DFT results

crystal  symmetry  system  theory  remark  result  measured
BaSbAs  P3m1  (11-20) surface, 7.2 Å film  GGA-PBEsol  -  N(E) within ~0.2 eV of E_F 0.456 states/eV per atom  -
AgBa2  P-3m1  (10-10)-oriented surface, 4.1 Å film  TM  -  theoretical E_gap 0.00 eV  -
Al2Ga3Sr3  P2_1/m  neutral vacant gallium site (Va_Ga) (9-fold site), 32-atom cell  GGA-PBEsol  -  N(E) within ~0.4 eV of E_F 0.425 states/eV per atom  -
keithconnite (Pd20Te7)  -  substitutional platinum impurity at the palladium site (Pt_Pd) (site 3 of 4), 1 in 20  GGA-PBEsol  -  N(E) within ~0.4 eV of E_F 0.443 states/eV per atom  -
PbNbO3  Pm-3m  neutral Nb vacancy, 40-atom cell  r²SCAN  -  N(E) within ~0.4 eV of E_F 0.251 states/eV per atom  -
Al4Pt2Cr  C2/m  substitutional gallium impurity at the aluminum site (Ga_Al) (11-fold site), 1 in 24  GGA-PBEsol  -  unit cell dimension a 7.341 angstrom; length of lattice vector b 4.240 angstrom; unit-cell parameter c 7.232 angstrom; mean dopant-site bond length (CN = 11) 2.784 angstrom; relative change in mean atomic volume 0.046 %  -
PtTi2Ge2  P4/mbm  -  GAM  -  average volume per atom 15.6 Å3/atom  -
BiSc2LiO6  R3  neutral copper interstitial (Cu_i), 40-atom cell  GGA-PBEsol  -  total spin moment m_s of the cell 1 μ_B; largest local spin magnetic moment μ_spin 0.558 μ_B  -
RhNb4Ti4  I4/mmm  -  r2SCAN+D3(BJ)  -  theoretical E_gap 0.00 eV  -
WZnCd2O6  P2_1/c  substitutional indium impurity at the zinc site (In_Zn), 1 in 4  HSE  -  substitution energy 1.22 eV  -
ordered InSe0.5S0.5  Imm2  -  r2SCAN+D3(BJ)  -  direction-averaged hole mass m_h (harmonic mean) 0.292 mₑ  -
AuYCaGe  F-43m  -  GGA-PBEsol  -  formation enthalpy -0.78 eV per atom  -
In3N2P  Imm2  (100)-oriented surface, 5.6 Å film  HSE  -  conduction band minimum below the vacuum level 4.16 eV  -
cesium manganese bromide (CsMnBr3)  P6_3/mmc  -  HSE  not the ground state  C44 0.82 GPa; largest local spin magnetic moment μ_spin 4.657 μ_B; isotropic Poisson ratio (VRH) 0.355  C44 = 2.9 GPa (single crystal, 298 K, ultrasonic phase comparison), ordered moment = 3.5 μB (CsNiCl3 type, for Mn, 4.5 K)
Bi3Ir4AsS4  R3  -  PET-OMAD-S (machine-learned potential)  -  S-wave velocity of the polycrystalline material 2.665 km s⁻¹; Debye temperature from elastic wave velocities 333.6 K  -
Al2CuNi3  Cmmm  (100)-oriented surface, 3.5 Å film  r²SCAN  -  average nearest-neighbor distance ⟨d_NN⟩ 2.389 angstrom; z_max − z_min of the slab's atomic positions 2.142 angstrom; minimum distance between any two atoms 2.369 angstrom  -